Simulation summary

Compound; Symmetry; Case; Theory; Remark; Result
hexagonal La2O3; P-3m1; interstitial Si; r2SCAN with HSE06 band edges; "r2SCAN misplaces the host's 4f levels; a lower state may be missing; the host's gap may be too narrow"; "E(+2/0) - E_VBM 4.13 eV; E_CBM - E(+2/0) 1.15 eV"
O interstitial in amorphous In-Ga-O (In:Ga = 1:2); -; at a site where it rests at charge 0 as a peroxide ion, with O bonded to Ga at 1.95 Å, In at 2.31 Å, In at 2.54 Å, and O bonded to In at 2.19 Å, In at 2.22 Å, In at 2.49 Å; r²SCAN; "a learned potential made the glass; not checked against measurements, and a related check on crystals missed; one site in one model"; E(0/-2) - E_VBM 0.59 eV
vanadium on Hf's site beside a vacancy of S in free-standing monolayer 1T-HfS2; -; -; rev-vdW-DF2; such values missed their lab check; "E(+2/+1) - E_VBM 0.22 eV; E_CBM - E(+2/+1) 1.00 eV; CTL (+2/+1) w.r.t. vacuum -6.30 eV; E(+1/0) - E_VBM 0.70 eV; E_CBM - E(+1/0) 0.52 eV; CTL (+1/0) w.r.t. vacuum -5.82 eV"
monoclinic HfO2; P21/c; N on O's site, on the O site with 3 Hf neighbours at a mean 2.08 Å, net spin 0 μB at charge +5 and 1 μB at charge +4; r²SCAN; "it has rearranged away from the named sites; an unsure charge correction; one charge would lose its carrier to a band; the host itself traps this carrier about as well; this method missed its lab check"; "E(+5/+4) - E_VBM -0.17 eV; E_CBM - E(+5/+4) 4.76 eV"
vanadium on W's site in free-standing monolayer WS2 (2H) under 2% biaxial compression; -; -; HSE; "depends on the cell's size; such values missed their lab check"; "E(+1/0) - E_VBM -0.22 eV; E_CBM - E(+1/0) 2.77 eV; CTL (+1/0) w.r.t. vacuum -6.25 eV"
W substitutional at the Si site of freestanding single-layer WSi2N4; -; -; HSE; such values missed their lab check; "E(+1/0) - E_VBM 0.41 eV; E_CBM - E(+1/0) 2.23 eV; CTL (+1/0) w.r.t. vacuum -5.07 eV; E(0/-1) - E_VBM 2.14 eV; E_CBM - E(0/-1) 0.50 eV; CTL (0/-1) w.r.t. vacuum -3.35 eV"
MgAl2O4 spinel; Fd-3m, #227; C_O; r2SCAN with HSE06 band edges; "an unsure finite-size correction; the host's gap may be too narrow"; "E(+4/+3) - E_VBM 1.98 eV; E_CBM - E(+4/+3) 5.20 eV"
Zn replacing one Ge atom in isolated 1L puckered GeSe; -; -; rev-vdW-DF2; such values missed their lab check; "E(0/-1) - E_VBM 1.40 eV; E_CBM - E(0/-1) -0.21 eV; CTL (0/-1) w.r.t. vacuum -3.31 eV"
cubic Y2O3; -; F_O; HSE; "a lower state may be missing; a charge may not be stable; the carriers may be the host's own; the host's gap may be too narrow; this method missed its lab check"; "E(0/-1) - E_VBM 5.64 eV; E_CBM - E(0/-1) 0.01 eV"
YAl3N4; Cm, #8; Mg_i, alloy with ordered site occupancies; r2SCAN with HSE06 band edges; "a lower state may be missing; the host's gap may be too narrow"; "E(+2/0) - E_VBM 3.12 eV; E_CBM - E(+2/0) 0.59 eV"
YAG (Y3Al5O12); -; Si_O; G0W0@r2SCAN + r2SCAN relaxation energies; "a charge may not be stable; the host's gap may be too narrow; not converged with the cell's size; not checked against measurements"; "E(0/-1) - E_VBM 5.94 eV; E(-1/-2) - E_VBM 6.00 eV"
In4AsP3; P-43m; O on P's site, an ordered alloy; DD-RSH-CAM; "a charge may not be stable; this method missed its lab check"; "E(+1/0) - E_VBM 0.98 eV; E_CBM - E(+1/0) 0.19 eV; E(0/-1) - E_VBM 1.09 eV; E_CBM - E(0/-1) 0.09 eV"
diamond-cubic Ge; -; V_Ge–O_i, minimum-energy configuration at every charge state; HSE; -; "E(0/-1) - E_VBM 0.32 eV; dε(0/-1)/dP, referenced to the VBM 20 meV/GPa; d(E_C − E_T)/dp, 0/-1 level 31 meV/GPa"
cubic diamond (C); -; F_C, minimum-energy configuration at every charge state; HSE; -; "E(0/-1) - E_VBM 3.51 eV; dε(0/-1)/dP, referenced to the VBM 2 meV/GPa; d(E_C − E_T)/dp, 0/-1 level 4 meV/GPa"
tetragonal BaTiO3; P4mm; As on Ba's site; G0W0@r2SCAN + r2SCAN relaxation energies; "the perfect host is probably unstable at 0 K; a charge may not be stable; the carriers may be the host's own; the host's gap is unsure; not converged with the cell's size; not checked against measurements"; E(+3/+2) - E_VBM -0.03 eV
Dy2O3; Ia-3; interstitial Ta; DD-RSH-CAM; "a lower state may be missing; spin-orbit coupling matters here, and is left out; less sure for a partly filled d or f shell; the host's gap may be too wide; this method missed its lab check"; "E(+2/+1) - E_VBM 5.29 eV; E_CBM - E(+2/+1) 1.44 eV; E(+1/0) - E_VBM 5.65 eV; E_CBM - E(+1/0) 1.09 eV; E(0/-1) - E_VBM 6.10 eV; E_CBM - E(0/-1) 0.63 eV"